With r2SCAN, we obtain for Cu3NiPd [C2/c] (on the lattice of PdAuCu3) a mean nearest-neighbor separation of 2.608 angstrom and an average nearest-neighbor distance at the 12-coordinate Ni site of 2.672 angstrom.
With PBEsol, we obtain for Ni2Co5Mn3 [P3m1] (on the lattice of Mn3Co5Pd2) a mean nearest-neighbor separation of 2.472 angstrom and an average nearest-neighbor distance at the 12-coordinate Ni site of 2.528 angstrom.
Calculations on ordered Ta1.5Nb0.5O5 [Cm] (at 8 GPa) with r2SCAN yield a mean nearest-neighbor separation of 1.903 angstrom, a minimum first-shell coordination distance d_min of O of 1.879 angstrom and a distance from O to its farthest first-shell neighbor of 2.137 angstrom.
With r2SCAN, we obtain for In6N4PAs [P3m1] (+2% biaxial strain in the (0001) plane, other dimensions held) a mean nearest-neighbor separation of 2.254 angstrom, a minimum first-shell coordination distance d_min of P of 2.461 angstrom and a distance from P to its farthest first-shell neighbor of 2.597 angstrom.
With HSE06+D3, we obtain for stibnite Sb2S3 [Pnma] (+0.75% shear strain between [001] and [010]) a mean nearest-neighbor separation of 2.485 angstrom, a minimum first-shell coordination distance d_min of Sb of 2.447 angstrom and a distance from Sb to its farthest first-shell neighbor of 2.825 angstrom.
With HSE06+D3, we obtain for Mo3S4Se2 [Cm] (+3% biaxial strain in the (001) plane, other dimensions held) a mean nearest-neighbor separation of 2.416 angstrom, a minimum first-shell coordination distance d_min of Mo of 2.379 angstrom and a distance from Mo to its farthest first-shell neighbor of 2.520 angstrom.
With r2SCAN, we obtain for Pb7Se3Te4 [R-3m] (+1.6% uniaxial strain along [0001], other dimensions held) a mean nearest-neighbor separation of 3.179 angstrom, a minimum first-shell coordination distance d_min of Se of 3.129 angstrom and a distance from Se to its farthest first-shell neighbor of 3.132 angstrom.
With r2SCAN, we obtain for Nb2TiZr3Ge4 [Amm2] (+2.25% shear strain between [001] and [010]) a mean nearest-neighbor separation of 2.630 angstrom, a minimum first-shell coordination distance d_min of Zr of 2.706 angstrom and a distance from Zr to its farthest first-shell neighbor of 2.870 angstrom.
Calculations on IrFe3Sc2 [R-3m] (spins 120° order) with PBEsol yield a mean nearest-neighbor separation of 2.580 angstrom.
With HSE06, we obtain for ordered Si0.375Ge0.625 [R3m] (+3% biaxial strain in the (0001) plane, other dimensions held) a mean nearest-neighbor separation of 2.436 angstrom, a minimum first-shell coordination distance d_min of Ge of 2.423 angstrom and a distance from Ge to its farthest first-shell neighbor of 2.486 angstrom.
Calculations on Hg2Cd2Te3S [P1] (-3% uniaxial strain along [001], other dimensions held) with HSE06 yield a mean nearest-neighbor separation of 2.652 angstrom, a minimum first-shell coordination distance d_min of Te of 2.787 angstrom and a distance from Te to its farthest first-shell neighbor of 2.826 angstrom.
With HSE06, we obtain for ZrPbO3 [Amm2] (+3% shear strain between [100] and [010]) a mean nearest-neighbor separation of 2.090 angstrom, a minimum first-shell coordination distance d_min of Pb of 2.331 angstrom and a distance from Pb to its farthest first-shell neighbor of 2.668 angstrom.
With r2SCAN+D3(BJ), we obtain for In3B3N4P2 [Amm2] (on the lattice of In3B3N4As2) a mean nearest-neighbor separation of 1.723 angstrom and a mean radius of the first coordination shell around the phosphorus site of 2.506 angstrom.
With PBEsol, we obtain for Mn2LaGeSi [I4mm] (+1.5% biaxial strain in the (001) plane, other dimensions held) a mean nearest-neighbor separation of 2.539 angstrom, a minimum first-shell coordination distance d_min of Ge of 2.434 angstrom and a distance from Ge to its farthest first-shell neighbor of 2.434 angstrom.
Calculations on C5H8Cl8V2O5 [P21/c] (on the lattice of C5H8Cl8Nb2O5) with r2SCAN+D3(BJ) yield a mean nearest-neighbor separation of 1.520 angstrom and a mean radius of the first coordination shell around the vanadium site of 2.115 angstrom.
With r2SCAN, we obtain for Ta3N5 [Cmcm] (+3% uniaxial strain along [100], other dimensions held) a mean nearest-neighbor separation of 2.021 angstrom, a minimum first-shell coordination distance d_min of N of 1.959 angstrom and a distance from N to its farthest first-shell neighbor of 2.278 angstrom.
With r2SCAN, we obtain for PbBaAs [P21/m] (on the lattice of BaSbAs) a mean nearest-neighbor separation of 3.036 angstrom and an average nearest-neighbor distance at the 2-coordinate Pb site of 3.183 angstrom.
With r2SCAN+D3(BJ), we obtain for ordered GaSe0.75S0.25 [P3m1] a mean nearest-neighbor separation of 2.419 angstrom, a lattice parameter along the a axis of 3.711 angstrom, a lattice parameter c of 15.91 angstrom and an average nearest-neighbor distance at the 4-coordinate Ga site of 2.426 angstrom.
Calculations on ZrSiC2 [P3m1] (+1.5% biaxial strain in the (0001) plane, other dimensions held) with r2SCAN yield a mean nearest-neighbor separation of 1.980 angstrom, a minimum first-shell coordination distance d_min of Si of 1.849 angstrom and a distance from Si to its farthest first-shell neighbor of 2.047 angstrom.
With HSE06, we obtain for VGaO4 [Cmmm] (on the lattice of GaTaO4) a mean nearest-neighbor separation of 1.928 angstrom and an average nearest-neighbor distance at the 6-coordinate V site of 1.918 angstrom.
With r2SCAN, we obtain for Sn6Se5 [C2/m] (on the lattice of Pb6Se5) a mean nearest-neighbor separation of 2.851 angstrom and an average nearest-neighbor distance at the 5-coordinate Sn site of 3.067 angstrom.
With r2SCAN, we obtain for InBO3 [R-3c] (on the lattice of FeBO3) a mean nearest-neighbor separation of 1.480 angstrom and an average nearest-neighbor distance at the 6-coordinate In site of 2.044 angstrom.
Calculations on AlZnLa [P63mc] (+3.38% shear strain between [11-20] and [1-100]) with r2SCAN yield a mean nearest-neighbor separation of 2.814 angstrom, a minimum first-shell coordination distance d_min of Zn of 2.661 angstrom and a distance from Zn to its farthest first-shell neighbor of 2.758 angstrom.
With r2SCAN, we obtain for Ga4SiC4 [P63mc] (on the lattice of Al4SiC4) a mean nearest-neighbor separation of 1.927 angstrom and a mean radius of the first coordination shell around the gallium site of 2.031 angstrom.
With r2SCAN, we obtain for MgSnPb3Te5 [R3m] (-3% uniaxial strain along [11-20], other dimensions held) a mean nearest-neighbor separation of 3.113 angstrom, a minimum first-shell coordination distance d_min of Mg of 2.965 angstrom and a distance from Mg to its farthest first-shell neighbor of 3.169 angstrom.
Calculations on AlPu [P4/mmm] with PBEsol (remark: doubtful) yield a mean nearest-neighbor separation of 2.923 angstrom.
Calculations on RuZrTi2N4 [P-6m2] (on the lattice of Ti2MoRuN4) with r2SCAN yield a mean nearest-neighbor separation of 2.110 angstrom and an average nearest-neighbor distance at the 6-coordinate Zr site of 2.251 angstrom.
With r2SCAN, we obtain for YAsTe [Pnma] (+3% shear strain between [001] and [100]) (remark: doubtful: the cells may differ in a second way, such as a distortion that only some of them made, so their differences needn't come from the stated change) a mean nearest-neighbor separation of 2.904 angstrom, a minimum first-shell coordination distance d_min of Y of 3.036 angstrom and a distance from Y to its farthest first-shell neighbor of 3.378 angstrom.
With r2SCAN, we obtain for LuTe [P-6m2] (on the lattice of HfTe) a mean nearest-neighbor separation of 2.897 angstrom and an average nearest-neighbor distance at the 6-coordinate Lu site of 2.897 angstrom.
With HSE06, we obtain for GaAu2LaO4 [C2/m] (on the lattice of LaAu2AlO4) a mean nearest-neighbor separation of 2.011 angstrom and an average nearest-neighbor distance at the 6-coordinate Ga site of 2.040 angstrom.
With PBEsol, we obtain for MoMnAs2 [Pmn21] (spins 90° spiral) a mean nearest-neighbor separation of 2.452 angstrom.
With PBEsol, we obtain for NiMnBaAs2 [I-4m2] (spins up-up-down) a mean nearest-neighbor separation of 2.571 angstrom.